Formula	System	Method	Remark	d(Ti–O) at the TS (bond formed) [Å]	TS bond distance H-O, shorter of the two bonds formed in the reaction [Å]	Distance between H and O at the transition state, the longer of two bonds the reaction forms [Å]	TS bond length of the shorter of the two O–H bonds that are cleaved [Å]	R(O-H) in the transition-state geometry, longer of the two bonds broken [Å]	TS bond length of the Ti–O bond that is cleaved [Å]
hydroxylated anatase TiO$_2$(001) with 4.7×10¹⁴ cm⁻² terminal OH groups	reaction O-Ti(OiPr)3* + H2O → O-Ti(OH)(OiPr)2* + iPrOH (co-reactant's ligand exchange; following O-H* + Ti(OiPr)4 → O-Ti(OiPr)3* + iPrOH; the grafted Ti is bonded to one O and one OH of the surface), 1.28 nm² cell	r2SCAN+rVV10	other bonds change too; the saddle covers only a later part of the step	2.05	0.97	1.19	1.23	3.11	2.11